elementary step H2O* + I* → HI* + OH* on Al/Co-terminated CoAl(110) / RPBE//rev-vdW-DF2 (remark: not checked against measurements) / energy of reaction with all species adsorbed separately: 1.33 eV
Si2N2O [Cmc21], N on O's site next to a vacancy of O, charge +1, Cs symmetry / HSE06 at r2SCAN's lattice (remark: the structure may be metastable in r2SCAN) / mean separation of the defect's nitrogen atom from 2 neighbouring silicon atoms: 1.605 Å
1,2,4-triazole adsorbed on Si(100)-(2×1), with one Cl on each dimer atom, coverage 0.85 per nm², intact / r2SCAN+rVV10 (remark: not checked against measurements) / adsorbate binding energy E_b (more negative = stronger binding): -0.28 eV
RuP3 [P-1] / rev-vdW-DF2 (remark: not checked against measurements) / formation free energy at 200 °C with harmonic phonons, referenced to solid Ru and black phosphorus: -0.510 eV/atom / formation free energy at 300 °C with harmonic phonons, referenced to solid Ru and black phosphorus: -0.504 eV/atom / formation free energy at 400 °C with harmonic phonons, referenced to solid Ru and black phosphorus: -0.498 eV/atom
gas-phase reaction MoO2Br2 + Si(OH)(CH3)(OSiH3)2 → MoO(OSi(CH3)(OSiH3)2)(OH)Br2, second reactant: a molecular model of a silanol beside a methyl; surface modeled: a low-k organosilicate / transition-state theory with Eckart tunneling on ωB97M-V//ωB97X-D3(BJ) (remark: not checked against measurements) / log10 of the per-collision reaction probability at 100 °C in the high-pressure limit: -16.4 / log10 of the per-collision reaction probability at 200 °C in the high-pressure limit: -14.7 / log10 of the per-collision reaction probability at 300 °C in the high-pressure limit: -13.6 / log10 of the per-collision reaction probability at 400 °C in the high-pressure limit: -12.8
formation of Al(CH3CH(CH3)O)* and one Cl adatom from Al(CH3CH(CH3)O)Cl* on the Al-terminated (110) surface of γ-phase TiAl / harmonic transition-state theory on rev-vdW-DF2 (remark: this method missed its lab check on barriers) / log10 of the rate constant of the forward reaction in s⁻¹ at 200 °C: 4.3 / log10 of the rate constant of the forward reaction in s⁻¹ at 300 °C: 5.9 / log10 of the rate constant of the forward reaction in s⁻¹ at 400 °C: 7.0 / log10 k_b (s⁻¹ per site, unit coverages) at 300 °C: 12.2
the gas-phase dissociation Ti(iPr)Cl3⁻ → TiCl3 + iPr⁻ / ωB97M-V//ωB97X-D3(BJ) (remark: not checked against measurements) / E_diss at 0 K: 4.55 eV
gas-phase reaction RhCp(C2H4)2 + NH3 → Rh(NH2)(C2H4)2 + CpH / PBE0-D3(BJ) (remark: not checked against measurements; the saddle lies below the separated products; the barrier from the reactants' complex may be much higher) / ΔH‡ (298 K), one step, relative to separated reactants: 155.7 kJ mol⁻¹ / entropic term ΔS‡ of the one-step barrier at 298 K and 1 bar, measured from separated reactants: -162 J/(mol K)
Gd-substituted wurtzite Ga0.75Sc0.25N (2.08% cation-site substitution), cell and ions relaxed to zero stress, one Ga35Sc12GdN48 SQS cell, single ferroelectric domain / r²SCAN (remark: not checked against measurements) / piezoelectric coefficient e33: 1.49 C m⁻² / piezoelectric coefficient e31: -0.49 C m⁻² / piezoelectric coefficient e15: -0.27 C m⁻² / e31,eff of a substrate-clamped thin film: -1.16 C m⁻²
amorphous InGaZnO4 (cooled at 3 K/ps), Zn atom (bonded to 4 O at 1.90 to 2.05 Å), defect-free, quenched sample 1 / r2SCAN with semicore states (remark: such values missed their lab check; a learned potential made the glass) / ⁶⁷Zn quadrupole coupling constant (C_Q): 28.0 MHz
gaseous Br2, name: bromine / r2SCAN-D4//ωB97X-D3(BJ) / ionization energy (adiabatic): 10.24 eV
argutite (GeO2), germanium–oxygen divacancy, defect charge of -2 / r²SCAN / avg. Bader charge (2 O sites, 3.4 Å from defect center): -1.28 e / Bader charge on a single Ge atom at 3.5 Å from the defect centre: 2.59 e / Bader charge on a single O atom at 3.5 Å from the defect centre: -1.29 e / Bader charge on a single O atom at 3.6 Å from the defect centre: -1.28 e / Bader charge on a single Ge atom at 3.8 Å from the defect centre: 2.56 e / Bader charge on a single Ge atom at 4.2 Å from the defect centre: 2.57 e
W [Im-3m], Y_W at the unstable stacking fault along the 1/2[11-1] slip path on (112) / PBEsol on r2SCAN geometries (remark: not checked against measurements) / segregation energy at the site closest to the fault plane (negative = bound): -0.866 eV
SiOCH model surface of methylated a-SiO2 (2.8 Si-CH3/nm², 1.4 OH/nm²), reaction O-H* + Ru(PhEt)(Et-chd) → O-Ru(PhEt)(Et-chd·H)* (Ru(PhEt)(Et-chd) = (1-ethyl-1,4-cyclohexadiene)(ethylbenzene)ruthenium) at a full inhibitor layer of (dimethylamino)trimethylsilane (bound by SiMe3(NMe2) + H* → SiC3H9* + C2H7N; 0.7 per nm²), surface cell area 1.45 nm², p = 10 Pa / transition-state theory on ωB97M-V//r2SCAN+rVV10 (remark: not checked against measurements; a spectator ligand has slipped on or left its metal; crowded by its periodic images; one patch of a glass that a learned potential made; the slab may have a lower form; with estimated vibrations) / Arrhenius E_a of the reaction from the adsorbed state at 250 °C: 2.39 eV / log10 k_fwd (k_fwd in s⁻¹, adsorbed reactant) at 250 °C: -10.3 / log10(r_fwd / s⁻¹) per site at 250 °C, reverse reaction neglected: -17.7
clean (0001) surface of hexagonal La2O3, surface O atom (bonded to 2 La, and to Hf of the adsorbate; 1.1 Å above the adsorbate-free surface's top heavy atom) beside the adsorbed product of the step Hf(NMe2)4 → Hf(NMe2)3* + NMe2*, θ = 0.83 nm⁻² / PBEsol ΔSCF on r2SCAN+rVV10 geometries (remark: its lab check passed, but had no case like this; the product may have lower forms; a little less sure, as it converged slowly) / O 1s core-electron binding energy (CEBE) from the adsorbate-free substrate's vacuum level on a scale anchored to one measured line: 533.53 eV
MoO(C2H4)F3 on Mo(110) / rev-vdW-DF2 (remark: this method missed its lab check) / formation energy relative to Mo(s), CH4(g), HF(g), H2O(g) and H2(g): -3.11 eV